{"formula": "hydroxylated wurtzite ZnO(0001) (5.6 bridging OH/nm²)", "case": "surface Zn atom (bonded to 5 O; 1.2 Å below the adsorbate-free surface's top heavy atom; one of 2 alike) beside the adsorbed product of the step O-H* + O-InMe2* → (O)2InMe* + CH4 (earlier: InMe3 binds at O-H and loses Me as CH4), 0.92 nm⁻² coverage", "xc": "r2SCAN ΔSCF on r2SCAN+rVV10 geometries", "remark": "its lab check passed, but had no case like this; the slab has an unscreened polarization field; the slab's own field lowers the top's lines by roughly 0.2 eV against the substrate's; the product may have lower forms", "Zn 2p3/2 core-level shift with respect to the substrate line [eV]": -0.13, "initial-state part of BE(Zn 2p3/2) − BE(substrate Zn 2p3/2) [eV]": -0.36}